Calculated properties

At the r2SCAN+SOC level, B-site P (next to 1 B and 2 C) in orthorhombic YB2C (Pbam, #55) (1 of 16 replaced) (remark: doubtful: it includes the strain energy of another functional's geometry) shows an energy of substitution of 1.43 eV.
At the GGA-PBEsol level, hexagonal Mg3Rh2NiIn3 (P-62m, #189) (remark: without LO-TO splitting) shows a highest optical phonon frequency at Γ of 255 1/cm.
According to optB88-vdW, triclinic Re2SSeTe2 (P-1, #2) (remark: doubtful: it includes the strain energy of another functional's geometry) has an E_form of -0.24 eV/atom.
At the GGA-PBEsol level, Te-site I (4-fold site) in triclinic SnAsTe3 (P-1, #2) (1 of 18 replaced) shows a mean density of states in a window of roughly ±0.4 eV centred on EF of 0.359 states/eV per atom.
At the PET-MAD-S 1.6 (machine-learned potential) level, cubic MgZrPd2 (Fm-3m, #225) shows a V/N of 17.3 A^3/atom.
At the MACE-MPA-0 (machine-learned potential) level, a neutral Cd-on-Zn antisite defect (site 2 of 2) in monoclinic Mg3CdZn2S6 (Cm, #8) (36 atoms per supercell, pure elements as reference) shows an E_f of 0.34 eV.
At the r²SCAN level, a neutral F vacancy in BaAlBO3F2 (P63/m) (48-atom cell, from the pure elements) shows an E_f of 6.84 eV.
At the PET-OMat-S (machine-learned potential) level, ZrTa2C3 (C2/c) shows an E_form of -0.77 eV/atom.
According to r2SCAN+rVV10, a (001)-oriented surface of orthorhombic V3CrMn (Cmcm, #63) (6.1 Å thick film) has a vacuum work function of 4.92 eV.
According to PBEsol+SOC, Cs2NiCl5 (I4mm) has a net magnetic moment μ of 0.12 μB/atom.
According to r²SCAN, Al-site In in a sheet of AlAsSiS (1 of 12 replaced) has an energy of substitution of 0.72 eV.
At the PBEsol+D3(BJ) level, S-site Se (site 1 of 3) in enargite-type Cu3PS4 (1 of 16 replaced) (remark: doubtful: it includes the strain energy of another functional's geometry) shows an energy of substitution of 0.90 eV.
According to HSE06+D3(BJ), a two-dimensional crystal of tetragonal V3Te2 (I4/mmm, #139) (1 layer thick) has a mean density of states in a window of roughly ±0.2 eV centred on EF of 0.512 states/eV per atom.
According to LDA, the (110) surface of MgHf2In3 (P4/mmm) (6.6 Å film) (remark: doubtful) has a mean density of states in a window of roughly ±0.2 eV centred on EF of 0.795 states/eV per atom.
At the LDA+U level, Zn-site Mn in cubic Cu6ZnO8 (Fm-3m, #225) (1 of 4 replaced) shows a spin polarization P close to the Fermi level of 2.17 % and a highest spin moment of any atom of 4.123 μB.
At the SOGGA level, rhombohedral Ba4SSe3 (R-3m, #166) shows a mh* (harmonic average over directions) of 0.499 m_e.